When polar Dion–Jacobson phase CsNdNb2O7 is calculated with DFT-r2SCAN, the absolute value of the nuclear quadrupole coupling constant of niobium is 31.6 MHz and the highest ν_NQR(Nb) is 5.19 MHz.

We ran r²SCAN+U on SrV2SbO8 (C2/m) and found that its absolute value of the nuclear quadrupole coupling constant of vanadium is 3.46 MHz, its highest ν_NQR(V) is 0.737 MHz, its main component V_zz of the EFG tensor at Sb is -4.29 ×10²¹ V/m², its η of the EFG at Sb is 0.13, its absolute value of the nuclear quadrupole coupling constant of antimony is 56.4 MHz and its highest ν_NQR(Sb) is 16.8 MHz.

We ran r²SCAN+rVV10 on RbNiPu2Se4 (Cmcm) and found that its absolute value of the nuclear quadrupole coupling constant of nickel is 10.7 MHz and its highest ν_NQR(Ni) is 5.54 MHz.

When ScRuZn (No. 74) is calculated with DFT-r2SCAN, the absolute value of the nuclear quadrupole coupling constant of ruthenium is 72.2 MHz, the highest ν_NQR(Ru) is 21.6 MHz, the main component V_zz of the EFG tensor at Zn is 7.86 ×10²¹ V/m², the η of the EFG at Zn is 0.98, the absolute value of the nuclear quadrupole coupling constant of zinc is 23.2 MHz and the highest ν_NQR(Zn) is 6.16 MHz.

We ran DFT-r2SCAN on La2FeGa2Ge4 (No. 139) and found that its absolute value of the nuclear quadrupole coupling constant of germanium is 19.7 MHz and its highest ν_NQR(Ge) is 3.28 MHz.

When ScHf2In3 (No. 123) is calculated with DFT-r2SCAN, the absolute value of the nuclear quadrupole coupling constant of hafnium is 1251 MHz and the highest ν_NQR(Hf) is 268 MHz.

We ran DFT-r2SCAN on SrLa4Pt4 (No. 87) and found that its absolute value of the nuclear quadrupole coupling constant of lanthanum is 26.2 MHz and its highest ν_NQR(La) is 5.61 MHz.

We ran DFT-r2SCAN on CsRbMgF4 (I4mm) and found that its absolute value of the nuclear quadrupole coupling constant of rubidium is 7.78 MHz, its highest ν_NQR(Rb) is 3.89 MHz, its main component V_zz of the EFG tensor at Mg is -1.29 ×10²¹ V/m², its η of the EFG at Mg is 0.00, its absolute value of the nuclear quadrupole coupling constant of magnesium is 6.20 MHz and its highest ν_NQR(Mg) is 1.86 MHz.

We ran r²SCAN+rVV10 on SrCaBi4 (Pm) and found that its absolute value of the nuclear quadrupole coupling constant of calcium is 0.143 MHz and its highest ν_NQR(Ca) is 0.031 MHz.

We ran DFT-r2SCAN on orthorhombic TiNiSi (No. 62) and found that its absolute value of the nuclear quadrupole coupling constant of nickel is 6.08 MHz, its highest ν_NQR(Ni) is 3.17 MHz, its main component V_zz of the EFG tensor at Si is 1.31 ×10²¹ V/m² and its η of the EFG at Si is 0.60.

We ran DFT-r2SCAN on SrAuScS3 (No. 62) and found that its absolute value of the nuclear quadrupole coupling constant of scandium is 7.42 MHz and its highest ν_NQR(Sc) is 1.47 MHz.

When Ti2VCo3 (P4/mmm) is calculated with DFT-r2SCAN, the absolute value of the nuclear quadrupole coupling constant of vanadium is 0.181 MHz and the highest ν_NQR(V) is 0.039 MHz.

When MgPt4Zn2Ge (No. 123) is calculated with DFT-r2SCAN, the absolute value of the nuclear quadrupole coupling constant of germanium is 8.72 MHz and the highest ν_NQR(Ge) is 1.45 MHz.

When K2Ti2O5 (potassium dititanate) (No. 12) is calculated with DFT-r2SCAN, the absolute value of the nuclear quadrupole coupling constant of titanium is 10.7 MHz and the highest ν_NQR(Ti) is 2.30 MHz.

When jadarite NaLiHSiB3O8 is calculated with DFT-r2SCAN, the absolute value of the nuclear quadrupole coupling constant of lithium is 0.061 MHz, the highest ν_NQR(Li) is 0.034 MHz, the main component V_zz of the EFG tensor at H is 3.82 ×10²¹ V/m², the η of the EFG at H is 0.08, the absolute value of the nuclear quadrupole coupling constant of hydrogen is 0.264 MHz and the highest ν_NQR(H) is 0.203 MHz.

When CsBiSeS (No. 160) is calculated with r²SCAN+rVV10, the absolute value of the nuclear quadrupole coupling constant of sulfur is 3.68 MHz and the highest ν_NQR(S) is 1.84 MHz.

We ran r²SCAN+rVV10 on HfNb2Te2 (No. 139) and found that its absolute value of the nuclear quadrupole coupling constant of niobium is 8.36 MHz, its highest ν_NQR(Nb) is 1.39 MHz, its main component V_zz of the EFG tensor at Te is 1.70 ×10²¹ V/m² and its η of the EFG at Te is 0.00.

When LaInTeO6 (No. 163) is calculated with DFT-r2SCAN, the absolute value of the nuclear quadrupole coupling constant of indium is 126 MHz, the highest ν_NQR(In) is 20.9 MHz, the main component V_zz of the EFG tensor at Te is 1.96 ×10²¹ V/m², the η of the EFG at Te is 0.00, the main component V_zz of the EFG tensor at O is 10.1 ×10²¹ V/m² and the η of the EFG at O is 0.61.

We ran r²SCAN+U on KMnGeF5 (No. 15) and found that its absolute value of the nuclear quadrupole coupling constant of manganese is 30.9 MHz, its highest ν_NQR(Mn) is 8.74 MHz, its main component V_zz of the EFG tensor at Ge is -10.1 ×10²¹ V/m², its η of the EFG at Ge is 0.38, its absolute value of the nuclear quadrupole coupling constant of germanium is 48.1 MHz and its highest ν_NQR(Ge) is 7.92 MHz.

We ran r²SCAN+U+rVV10 on NaTiSnCl6 (No. 15) and found that its absolute value of the nuclear quadrupole coupling constant of titanium is 52.6 MHz, its highest ν_NQR(Ti) is 11.3 MHz, its main component V_zz of the EFG tensor at Sn is -1.76 ×10²¹ V/m² and its η of the EFG at Sn is 0.20.

We ran DFT-r2SCAN on CaZrAs (No. 129) and found that its absolute value of the nuclear quadrupole coupling constant of zirconium is 11.0 MHz, its highest ν_NQR(Zr) is 3.30 MHz, its main component V_zz of the EFG tensor at As is 0.36 ×10²¹ V/m², its η of the EFG at As is 0.00, its absolute value of the nuclear quadrupole coupling constant of arsenic is 2.69 MHz and its highest ν_NQR(As) is 1.35 MHz.

We ran DFT-r2SCAN on NiGe (nickel germanide) (No. 129) and found that its absolute value of the nuclear quadrupole coupling constant of germanium is 45.1 MHz and its highest ν_NQR(Ge) is 7.51 MHz.

When CaIn2 (Imma) is calculated with DFT-r2SCAN, the absolute value of the nuclear quadrupole coupling constant of indium is 63.3 MHz and the highest ν_NQR(In) is 10.3 MHz.

We ran DFT-r2SCAN on Sc2ZrGa2 (No. 127) and found that its absolute value of the nuclear quadrupole coupling constant of zirconium is 22.5 MHz, its highest ν_NQR(Zr) is 6.74 MHz, its main component V_zz of the EFG tensor at Ga is 7.50 ×10²¹ V/m², its η of the EFG at Ga is 0.86, its absolute value of the nuclear quadrupole coupling constant of gallium is 31.0 MHz and its highest ν_NQR(Ga) is 17.3 MHz.

We ran r²SCAN+rVV10 on BaGa2Te4 (No. 97) and found that its absolute value of the nuclear quadrupole coupling constant of gallium is 3.55 MHz, its highest ν_NQR(Ga) is 1.79 MHz, its main component V_zz of the EFG tensor at Te is -36.6 ×10²¹ V/m² and its η of the EFG at Te is 0.37.

We ran DFT-r2SCAN on Sr2LaNi4Ga2 (No. 12) and found that its absolute value of the nuclear quadrupole coupling constant of lanthanum is 83.5 MHz, its highest ν_NQR(La) is 17.6 MHz, its main component V_zz of the EFG tensor at Ga is 9.92 ×10²¹ V/m², its η of the EFG at Ga is 0.35, its absolute value of the nuclear quadrupole coupling constant of gallium is 41.0 MHz and its highest ν_NQR(Ga) is 20.9 MHz.

When La3MgO (No. 47) is calculated with r²SCAN+rVV10, the absolute value of the nuclear quadrupole coupling constant of oxygen is 1.45 MHz and the highest ν_NQR(O) is 0.427 MHz.

We ran DFT-r2SCAN on ScTaPt2Sn2 (No. 31) and found that its absolute value of the nuclear quadrupole coupling constant of tantalum is 336 MHz and its highest ν_NQR(Ta) is 68.3 MHz.

We ran r²SCAN+rVV10 on BaSrPdZn (No. 160) and found that its absolute value of the nuclear quadrupole coupling constant of strontium is 0.751 MHz, its highest ν_NQR(Sr) is 0.125 MHz, its main component V_zz of the EFG tensor at Pd is 6.83 ×10²¹ V/m², its η of the EFG at Pd is 0.00, its absolute value of the nuclear quadrupole coupling constant of palladium is 109 MHz and its highest ν_NQR(Pd) is 32.7 MHz.

When ScZrFeNi (No. 99) is calculated with DFT-r2SCAN, the absolute value of the nuclear quadrupole coupling constant of nickel is 4.88 MHz and the highest ν_NQR(Ni) is 2.44 MHz.

When SrIn2 (No. 74) is calculated with DFT-r2SCAN, the absolute value of the nuclear quadrupole coupling constant of indium is 44.7 MHz and the highest ν_NQR(In) is 7.30 MHz.

When Na2SrOsO6 (P21/c) is calculated with DFT-r2SCAN, the absolute value of the nuclear quadrupole coupling constant of strontium is 48.4 MHz and the highest ν_NQR(Sr) is 7.77 MHz.